| formula | symmetry | case | functional | remark | formation energy [eV per atom] |
|---|---|---|---|---|---|
| Mo<sub>2</sub>MgCaN<sub>6</sub> | P1 | - | vdW-DF | doubtful: it includes the strain energy of another functional's geometry | -0.8 |
| Hf6ZnBi2 | P-62m | - | r2SCAN meta-GGA | - | -0.2 |
| Y<sub>3</sub>Si<sub>2</sub>C<sub>2</sub> | I4/mmm | - | DFT-LDA | - | -0.5 |
| Ga4Al3As7 | C2 | C2 order with 62% unlike pairs | DFT (PBEsol) | - | -0.4 |
| NiAg<sub>8</sub> | I4/mmm | - | r2SCAN meta-GGA | - | 0.1 |
| perovskite RuYO<sub>3</sub> | - | - | DFT (PBEsol) | - | -2.3 |
| Mn<sub>2</sub>Na<sub>3</sub>SbO<sub>6</sub> | C2/m | - | HSE06 hybrid DFT | - | -1.8 |
| CrFeLiF<sub>6</sub> | C2/c | - | PBE+U | - | -2.9 |
| Mo<sub>6</sub>Ta<sub>2</sub>Ti | P-31m | - | SevenNet-0 (machine-learned potential) | - | -0.2 |
| AlLa<sub>4</sub>SbSe<sub>2</sub> | P2/m | - | AM05 | doubtful: it includes the strain energy of another functional's geometry | -1.3 |
| KRbCs<sub>4</sub>As<sub>2</sub> | P-6m2 | - | TPSS | doubtful: it includes the strain energy of another functional's geometry | -0.3 |
| Hg2Zn2S3Te | R3m | - | SevenNet-l3i5 (machine-learned potential) | - | -0.4 |
| VNa<sub>2</sub>KO<sub>4</sub> | I-42m | - | HSE06 hybrid DFT | - | -2.3 |
| AlZnNSe | R3m | - | r2SCAN meta-GGA | - | -0.7 |
| Ni<sub>4</sub>Co<sub>5</sub> | I4/mmm | - | r2SCAN meta-GGA | - | 0.0 |
| SnAuScS<sub>4</sub> | Imma | - | r2SCAN+D3(BJ)-ATM | - | -1.0 |
| Al<sub>3</sub>CuPtIr | Pmm2 | - | optB88-vdW | doubtful: it includes the strain energy of another functional's geometry | -0.2 |
| GaInTi<sub>2</sub> | P4/mmm | - | PET-OMAD-S (machine-learned potential) | - | -0.4 |
| Ni<sub>2</sub>CoMo | P4/mmm | - | DFT (PBEsol) | - | 0.0 |
| PtLaCd<sub>2</sub> | Cmcm | - | BEEF-vdW | - | -0.7 |
| Co<sub>5</sub>Sc | P6/mmm | - | DFT (PBEsol) | - | -0.1 |
| SnTe<sub>3</sub> | P4/nmm | - | PET-OMAD-S (machine-learned potential) | - | -0.1 |
| GaCo<sub>3</sub>Ge<sub>2</sub> | P6/mmm | - | MACE-MPA-0 (machine-learned potential) | - | -0.3 |
| TiZrHfCo<sub>6</sub>Si<sub>6</sub> | Fmm2 | - | TM | doubtful: it includes the strain energy of another functional's geometry | -0.8 |
| Sn3Ge2Pb7 | P3m1 | - | HSE06 hybrid DFT | doubtful: it includes the strain energy of another functional's geometry | 0.2 |
| CoRuSi | P4/nmm | - | r2SCAN-L | doubtful: it includes the strain energy of another functional's geometry | -0.3 |
| TaBiBa<sub>2</sub>O<sub>6</sub> | Amm2 | - | r2SCAN meta-GGA | - | -2.7 |
| GaAlHg<sub>2</sub>Ti<sub>2</sub>Hf<sub>2</sub> | Pmm2 | - | SevenNet-0 (machine-learned potential) | - | -0.3 |
| CdCu<sub>2</sub>GeS<sub>2</sub>Te<sub>2</sub> | Fmm2 | - | DFT-LDA | doubtful: it includes the strain energy of another functional's geometry | -0.2 |
| CSi5 | P2/c | - | optB88-vdW | doubtful: it includes the strain energy of another functional's geometry | 0.1 |
| In<sub>3</sub>NAsSb | Cm | Cm site ordering, fraction of unlike pairs = 67% | DFT-LDA | doubtful: it includes the strain energy of another functional's geometry | 0.0 |
| InPt<sub>4</sub>La | Cmmm | - | DFT-LDA | doubtful: it includes the strain energy of another functional's geometry | -0.8 |